orthorhombic ordered Sc0.5In0.5N (Pmm2), substitutional C on the N site (C_N) (site 5 of 6), 16.7% C doping by LDA (VWN) (remark: doubtful) => total spin moment ms of the cell 0.045 Bohr magnetons, largest single-site spin moment (m_max) 0.021 Bohr magnetons
(11-20)-oriented hexagonal SrFCl surface (P63/mmc), film thickness 6.2 Å by HSE06@PBE => electron affinity 1.18 eV
cubic CaMgFeH6 (F-43m), substitutional Al on the Fe site (Al_Fe), 1-in-4 replacement by mBJ (remark: doubtful) => total spin moment ms of the cell 1 Bohr magnetons
WCu5 (P6322) by MACE-MPA-0 (machine-learned potential) => elastic constant C44 40.34 GPa, isotropic Poisson ratio (VRH) 0.373, aggregate compressional wave velocity VP 4.787 km s⁻¹, polycrystalline shear wave velocity 2.154 km s⁻¹, Debye temperature from elastic constants 310.5 K